DFT (r2SCAN) gives Hf$_{\mathrm{Al}}$–H$_{\mathrm{i}}$ in rhombohedral LaAlO$_3$ (No. 167) (charge 0, C1 symmetry, atom: the defect's H, with 1 Hf, 3 O and 2 La as neighbours) an on-site IFC along the stiffest principal axis (rest of the lattice fixed) of 9.76 eV/Å², a second-largest eigenvalue of the single-atom Hessian (all other atoms frozen) of 7.67 eV/Å², an on-site force constant along the softest direction (all other atoms fixed) of 5.27 eV/Å² and a harmonic ZPE(H) − ZPE(D) of 76 meV.
DFT (r2SCAN) gives Si on Al's site next to Ti on Al's site in wurtzite AlN (P63mc) (charge -1, C1 symmetry, atom: the defect's Si, with 4 N as neighbours) an on-site IFC along the stiffest principal axis (rest of the lattice fixed) of 40.8 eV/Å², a second-largest eigenvalue of the single-atom Hessian (all other atoms frozen) of 29.4 eV/Å² and an on-site force constant along the softest direction (all other atoms fixed) of 28.2 eV/Å².
DFT (r2SCAN) gives Al$_{\mathrm{Si}}$–K$_{\mathrm{i}}$ in alpha-quartz SiO$_2$ (charge 0, C1 symmetry, atom: the defect's Al, with 4 O as neighbours) an on-site IFC along the stiffest principal axis (rest of the lattice fixed) of 41.7 eV/Å², a second-largest eigenvalue of the single-atom Hessian (all other atoms frozen) of 27.9 eV/Å² and an on-site force constant along the softest direction (all other atoms fixed) of 23.2 eV/Å².
DFT (r2SCAN) gives Cu$_{\mathrm{Zn}}$–Si$_{\mathrm{Zn}}$ in ZnO (charge +1, C1 symmetry, atom: the defect's Si, with 4 O as neighbours) an on-site IFC along the stiffest principal axis (rest of the lattice fixed) of 44.3 eV/Å², a second-largest eigenvalue of the single-atom Hessian (all other atoms frozen) of 37.9 eV/Å² and an on-site force constant along the softest direction (all other atoms fixed) of 36.6 eV/Å².
DFT (r2SCAN) predicts that F$_{\mathrm{C}}$–Ge$_{\mathrm{Si}}$ in 4H-SiC (4H polytype, charge -1, C1 symmetry, atom: the defect's F, with 1 Si as neighbours) has an on-site IFC along the stiffest principal axis (rest of the lattice fixed) of 24.4 eV/Å², a second-largest eigenvalue of the single-atom Hessian (all other atoms frozen) of 7.23 eV/Å² and an on-site force constant along the softest direction (all other atoms fixed) of 2.48 eV/Å².
DFT (r2SCAN) gives C$_{\mathrm{As}}$–Si$_{\mathrm{B}}$ in cubic BAs (charge 0, C3v symmetry, atom: the defect's C, with 3 B and 1 Si as neighbours) an on-site IFC along the stiffest principal axis (rest of the lattice fixed) of 22.2 eV/Å², a second-largest eigenvalue of the single-atom Hessian (all other atoms frozen) of 17.4 eV/Å² and an on-site force constant along the softest direction (all other atoms fixed) of 17.3 eV/Å².
DFT (r2SCAN) predicts that O$_{\mathrm{S}}$–Ti$_{\mathrm{Mo}}$ in 2H-MoS$_2$ (No. 194) (2H polytype, at the measured lattice, charge -1, Cs symmetry, atom: the defect's O, with 1 Ti and 2 Mo as neighbours) has an on-site IFC along the stiffest principal axis (rest of the lattice fixed) of 15.9 eV/Å², a second-largest eigenvalue of the single-atom Hessian (all other atoms frozen) of 12.9 eV/Å² and an on-site force constant along the softest direction (all other atoms fixed) of 11.8 eV/Å².
DFT (r2SCAN) gives N on As's site next to interstitial H in zinc-blende GaAs (F-43m) (charge 0, C3v symmetry, atom: the defect's N, with 1 H and 3 Ga as neighbours) an on-site IFC along the stiffest principal axis (rest of the lattice fixed) of 36.0 eV/Å², a second-largest eigenvalue of the single-atom Hessian (all other atoms frozen) of 11.6 eV/Å² and an on-site force constant along the softest direction (all other atoms fixed) of 11.6 eV/Å².
DFT (r2SCAN) gives N on O's site next to a vacancy of Sc in cubic Sc2O3 (Ia-3) (charge -3, C1 symmetry, atom: the defect's N, with 3 Sc as neighbours) (remark: the defect has a further local mode, which wasn't calculated) an on-site IFC along the stiffest principal axis (rest of the lattice fixed) of 20.4 eV/Å², a second-largest eigenvalue of the single-atom Hessian (all other atoms frozen) of 10.6 eV/Å² and an on-site force constant along the softest direction (all other atoms fixed) of 4.42 eV/Å².
DFT (r2SCAN) gives N$_{\mathrm{O}}$–P$_{\mathrm{Si}}$ in zircon (ZrSiO$_4$) (charge +1, Cs symmetry, atom: the defect's P, with 3 O and 1 N as neighbours) an on-site IFC along the stiffest principal axis (rest of the lattice fixed) of 69.1 eV/Å², a second-largest eigenvalue of the single-atom Hessian (all other atoms frozen) of 54.7 eV/Å² and an on-site force constant along the softest direction (all other atoms fixed) of 49.6 eV/Å².
DFT (r2SCAN) gives B$_{\mathrm{Ga}}$–Mn$_{\mathrm{Ga}}$ in GaN (charge +2, Cs symmetry, atom: the defect's B, with 3 N as neighbours) an on-site IFC along the stiffest principal axis (rest of the lattice fixed) of 26.3 eV/Å², a second-largest eigenvalue of the single-atom Hessian (all other atoms frozen) of 25.7 eV/Å² and an on-site force constant along the softest direction (all other atoms fixed) of 15.2 eV/Å².
DFT (r2SCAN) gives O$_{\mathrm{F}}$–F$_{\mathrm{i}}$ in CaF$_2$ (No. 225) (charge 0, C3v symmetry, atom: the defect's F, with 1 O, 7 F and 3 Ca as neighbours) (remark: the ground state's spin is unsure; the defect has a further local mode, which wasn't calculated) an on-site IFC along the stiffest principal axis (rest of the lattice fixed) of 25.9 eV/Å², a second-largest eigenvalue of the single-atom Hessian (all other atoms frozen) of 6.03 eV/Å² and an on-site force constant along the softest direction (all other atoms fixed) of 5.99 eV/Å².
DFT (r2SCAN) gives Y$_{\mathrm{Ti}}$–H$_{\mathrm{i}}$ in anatase TiO$_2$ (charge 0, C1 but nearly Cs symmetry, atom: the defect's H, with 1 O as neighbours) an on-site IFC along the stiffest principal axis (rest of the lattice fixed) of 46.2 eV/Å², a second-largest eigenvalue of the single-atom Hessian (all other atoms frozen) of 3.02 eV/Å², an on-site force constant along the softest direction (all other atoms fixed) of 1.58 eV/Å² and a harmonic ZPE(H) − ZPE(D) of 90 meV.
DFT (r2SCAN) gives an O$_{\mathrm{i}}$ center in cubic Y$_2$O$_3$ (No. 206) (charge 0, C1 symmetry, atom: the defect's O, with 1 O and 3 Y as neighbours) an on-site IFC along the stiffest principal axis (rest of the lattice fixed) of 24.7 eV/Å², a second-largest eigenvalue of the single-atom Hessian (all other atoms frozen) of 17.3 eV/Å² and an on-site force constant along the softest direction (all other atoms fixed) of 4.53 eV/Å².
DFT (r2SCAN) predicts that Mg$_{\mathrm{C}}$–H$_{\mathrm{i}}$ in C (No. 227) (charge -1, Cs symmetry, atom: the defect's Mg, with 1 H and 10 C as neighbours) (remark: may depend on the cell's size and k-points) has an on-site IFC along the stiffest principal axis (rest of the lattice fixed) of 49.3 eV/Å², a second-largest eigenvalue of the single-atom Hessian (all other atoms frozen) of 43.6 eV/Å² and an on-site force constant along the softest direction (all other atoms fixed) of 16.7 eV/Å².
DFT (r2SCAN) predicts that B on Mg's site next to Sc on Mg's site in MgO (Fm-3m) (charge -1, Cs symmetry, atom: the defect's B, with 1 O, 2 Mg and 1 Sc as neighbours) has an on-site IFC along the stiffest principal axis (rest of the lattice fixed) of 27.8 eV/Å², a second-largest eigenvalue of the single-atom Hessian (all other atoms frozen) of 12.1 eV/Å² and an on-site force constant along the softest direction (all other atoms fixed) of 9.06 eV/Å².